| Formula | Functional | Remark | Hole barrier from the lower sheet into the upper [eV] |
|---|---|---|---|
| SiH on SbI3 | r²SCAN+rVV10 with HSE06 band edges | this method failed a lab check: barrier for holes | -0.892 |
| MoSe2 on SnS | r²SCAN+rVV10 with HSE06 band edges | this method failed a lab check: barrier for holes | 0.447 |
| CaFI/BiClTe bilayer | r²SCAN+rVV10 with HSE06 band edges | this method failed a lab check: barrier for holes | 1.09 |
| WSeS/MoSSe bilayer | r²SCAN+rVV10 with HSE06 band edges | this method failed a lab check: barrier for holes | 0.296 |